First-principles data

1. Hf3N4 [C2/m], interstitial H: r²SCAN volume change on inserting one H atom -0.6 Å³, difference in total cell magnetic moment (with minus without one interstitial H atom) 0.00 Bohr magnetons
2. orthorhombic GdMgAlO4 [#26], H(i): r²SCAN volume change on inserting one H atom 2.9 Å³, difference in total cell magnetic moment (with minus without one interstitial H atom) 0.00 Bohr magnetons
3. tetragonal Li2ZnSnTe4 [#82], H(i): r2SCAN+rVV10 volume change on inserting one H atom 4.1 Å³, difference in total cell magnetic moment (with minus without one interstitial H atom) 0.00 Bohr magnetons
4. orthorhombic Al5Ge [#65], H(i): r²SCAN volume change on inserting one H atom 4.9 Å³, difference in total cell magnetic moment (with minus without one interstitial H atom) 0.00 Bohr magnetons
5. monoclinic LiAlSnSiN4 [#14], H(i): r²SCAN volume change on inserting one H atom 7.1 Å³, difference in total cell magnetic moment (with minus without one interstitial H atom) 0.00 Bohr magnetons
6. rhombohedral InSnTe2 [#166], H(i): r²SCAN volume change on inserting one H atom 31.2 Å³, difference in total cell magnetic moment (with minus without one interstitial H atom) 0.00 Bohr magnetons
7. Sc7Al9O24 [Cm], interstitial H: r²SCAN volume change on inserting one H atom 6.3 Å³, difference in total cell magnetic moment (with minus without one interstitial H atom) 0.99 Bohr magnetons
8. monoclinic Ru3IrTe8 [#10], H(i): r²SCAN volume change on inserting one H atom 6.5 Å³, difference in total cell magnetic moment (with minus without one interstitial H atom) 0.00 Bohr magnetons
9. Ru4IrSi5 [R-3m], interstitial H: r²SCAN volume change on inserting one H atom 4.9 Å³, difference in total cell magnetic moment (with minus without one interstitial H atom) 1.01 Bohr magnetons
10. tetragonal LiCd2AlTe4 [#82], H(i): r²SCAN volume change on inserting one H atom 17.1 Å³
11. tetragonal AuGaTe2 [#122], H(i): r2SCAN+rVV10 (remark: in a cell of 8 atoms) volume change on inserting one H atom 2.2 Å³
12. hexagonal MgWN2 [#194], H(i): r²SCAN volume change on inserting one H atom 4.4 Å³, difference in total cell magnetic moment (with minus without one interstitial H atom) 0.00 Bohr magnetons